Simulation summary

(101) surface of α-cristobalite SiO2 with 4.9 Q³ silanols/nm², band of the bend of OH bonded to Hf (one mode per cell) at the reacting site after the step O-Hf(OMe)3* + H2O → O-Hf(OH)(OMe)2* + MeOH (earlier: Hf(OMe)4 monomer binds at O-H and loses OMe as MeOH), 1.6 nm² cell / rev-vdW-DF2 (remark: not checked against measurements; the product may have lower forms; less sure, as it couples to atoms that were held) / infrared band strength per cell for out-of-plane polarisation 5.5 km/mol
hydroxylated m-HfO2(-111) with 2.3 terminal and 2.3 bridging OH groups per nm², band of the O-H stretch of hydrogen-bonded OH bonded to two Hf (the higher in wavenumber of 2 such; one mode per cell) at the reacting site after the step O-H* + MoOCl4 → O-MoOCl3* + HCl, 1.3 nm² cell / DFT-PBEsol (remark: not checked against measurements; other bonds also changed, which the equation doesn't show; the product may have lower forms) / infrared band strength per cell for out-of-plane polarisation 21 km/mol
bare Rh(111), band of the bend of CH bonded to two C and Rh (the 5th highest in wavenumber of 6 such; 2 modes per cell) at the reacting site before the step C5H5* + H* → CpH (earlier: CpH dissociates at a bond to H), 1.0 nm² cell / DFT-PBEsol (remark: not checked against measurements) / infrared band strength per cell for out-of-plane polarisation 0.1 km/mol
hydroxylated hexagonal La2O3(0001) with 10.0 × 10¹⁴ OH per cm², band of the bend of OH bonded to three La (the highest in wavenumber of 4 such; one mode per cell) at the reacting site before the step O-H* + HfCl4 → O-HfCl3* + HCl, 1.2 nm² cell / r2SCAN+rVV10 (remark: not checked against measurements; one of several forms of this termination) / infrared band strength per cell for out-of-plane polarisation 3.3 km/mol
clean Si0.75Ge0.25(001)-2×1, band of the Si-Si stretch of SiH bonded to two Cl and Si (mixed with the symmetric Si-Cl stretch of Cl bonded to Si; motion of the slab's own bonds; one mode per cell) at the reacting site after the step SiH2Cl2(g) → SiHCl2* + H* (at the two atoms of one dimer (bare Si and bare Si)), 2.4 nm² cell / DFT-PBEsol (remark: not checked against measurements; the product may have lower forms) / infrared band strength per cell for out-of-plane polarisation 4.7 km/mol
Ru(0001), with a quarter layer of O in hcp hollows (2×2), band of the skeletal bend at N bonded to two C and two Ru (mixed with the motion of the slab's own bonds; the 3rd highest in wavenumber of 3 such; one mode per cell) at the reacting site after the step Ti(NMe2)4 → Ti(NMe2)3* + NMe2*, 1.0 nm² cell / DFT-PBEsol (remark: not checked against measurements; the product may have lower forms) / infrared band strength per cell for out-of-plane polarisation 0.3 km/mol
otherwise H-passivated Si(001)-(2×1) surface, band of the wag of BH2 bonded to two Si (one mode per cell) at the reacting site after the step BH3(g) → BH2* + H* (at neighbouring atoms of two dimers in one row (bare Si and bare Si)), 2.4 nm² cell / rev-vdW-DF2 (remark: not checked against measurements; the product may have lower forms) / infrared band strength per cell for out-of-plane polarisation 4.6 km/mol
pristine Cu(111), band of the N-H stretch of NH bonded to C and two Cu (one mode per cell) at the reacting site after the step aniline → NHPh* + H* (aniline dissociates at a bond to H), 0.9 nm² cell / r2SCAN+rVV10 (remark: not checked against measurements; the product may have lower forms) / infrared band strength per cell for out-of-plane polarisation 0.6 km/mol
β-Si3N4(0001) with 6.0 NH2 and 6.0 NH per nm², band of the bend of NH bonded to two Si (the lower in wavenumber of 2 such; 3 modes per cell) at the reacting site before the step N-H* + HfI4 → N-HfI3* + HI, 1.5 nm² cell / DFT-PBEsol (remark: not checked against measurements; rough, from few k-points) / IR intensity per cell summed over both in-plane directions 340 km/mol
amorphous InGaZnO4 with 6.9 OH per nm², band of the Si-H stretch of SiH3 bonded to O (the 3rd highest in wavenumber of 3 such; one mode per cell) at the reacting site before the step O-H* + O-SiH3* → (O)2SiH2* + H2 (earlier: SiH3(NiPr2) binds at O-H and loses NiPr2 as HNiPr2), 1.2 nm² cell / DFT-PBEsol (remark: not checked against measurements; one small patch, and a learned potential made the glass) / infrared band strength per cell for out-of-plane polarisation 0.3 km/mol
Ir(111) surface with a (2×2) overlayer of O in fcc hollows at 0.25 ML coverage, band of the bend of IrH bonded to 9 Ir (the lower in wavenumber of 2 such; one mode per cell) at the reacting site after the step Pt(MeCp)Me3 → C9H15Pt* + H* (Pt(MeCp)Me3 dissociates at a C-H bond of the ring's methyl), 1.0 nm² cell / rev-vdW-DF2 (remark: not checked against measurements; the product may have lower forms) / infrared band strength per cell for out-of-plane polarisation 0.0 km/mol
clean Ge(001)-(2×1) surface, band of the bend of SiH bonded to two Cl and Ge (the higher in wavenumber of 2 such; one mode per cell) at the reacting site after the step SiH2Cl2(g) → SiHCl2* + H* (at the two atoms of one dimer (bare Ge and bare Ge)), 2.6 nm² cell / rev-vdW-DF2 (remark: not checked against measurements; the product may have lower forms) / infrared band strength per cell for out-of-plane polarisation 0.0 km/mol
GaAs(110), with one OH on each top Ga and one H on each top As, band of the bend of OH bonded to Ga (4 modes per cell) at the reacting site before the step O-H* + SiMe3(NMe2) → O-SiMe3* + HNMe2, 1.4 nm² cell / rev-vdW-DF2 (remark: not checked against measurements) / infrared band strength per cell for out-of-plane polarisation 61 km/mol
hydroxylated monoclinic ZrO2(-111), with 4.5 bridging OH per nm², band of the Zr-O stretch of O bonded to Hf and Zr (mixed with the symmetric Hf-O stretch of O bonded to Hf and Zr; the higher in wavenumber of 2 such; one mode per cell) at the reacting site after the step O-H* + O-HfCl3* → (O)2HfCl2* + HCl (earlier: HfCl4 binds at O-H and loses Cl as HCl), 1.3 nm² cell / rev-vdW-DF2 (remark: not checked against measurements; the product may have lower forms) / infrared band strength per cell for out-of-plane polarisation 150 km/mol
hydroxylated α-Al2O3(0001), with 15.3 bridging OH per nm², band of the torsion of CH3 bonded to Si (mixed with the skeletal bend at OH bonded to two Al; 3 modes per cell) at the reacting site before the step O-SiMe3* + ZnEt2 → O-ZnEt* + SiMe3Et (earlier: SiMe3(NMe2) binds at O-H and loses NMe2 as HNMe2), 1.4 nm² cell / r2SCAN+rVV10 (remark: not checked against measurements; less sure, as it couples to atoms that were held) / infrared band strength per cell for out-of-plane polarisation 8.4 km/mol
H2S-covered zinc-blende ZnS(110) (one molecule per topmost Zn, degree of dissociation into SH and H equal to 1/3), band of the rock of CH3 bonded to Si (mixed with the antisymmetric Si-C stretch of CH3 bonded to Si; the 3rd highest in wavenumber of 3 such; 2 modes per cell) at the reacting site after the step S-H* + SiMe3(NMe2) → S-SiMe3* + HNMe2, 1.2 nm² cell / DFT-PBEsol (remark: not checked against measurements; the product may have lower forms; rough, from few k-points) / IR intensity per cell summed over both in-plane directions 4.7 km/mol